First-principles data

orthorhombic InCa11P9 (Iba2) by r2SCAN shifted to the HSE06 gap -> calculated blueshift of the absorption onset from the bandgap 0.21 eV, photon energy hν at the 10 per micron onset of direct absorption 2.54 eV, optical absorption coefficient for vertical transitions at a wavelength of 589 nm 0.00 per μm, ideal solar cell efficiency for a 0.5 μm thick absorber with direct absorption only 14.6 %
tetragonal GaRh2CaSi (I4mm) by DFT-r2SCAN (remark: metallic, and in good metals electrons carry most of the heat) -> electronic thermal conductivity LσT at 300 K (Wiedemann–Franz) 49 W/m-K, Pugh ratio (K/G) 1.92, longitudinal elastic wave velocity (v_l) 5.39 km s⁻¹, shear-wave speed c_s 2.99 km s⁻¹, v_m 3.33 km s⁻¹, Debye temperature 383 K, minimum lattice thermal conductivity κ_min 0.94 W/m-K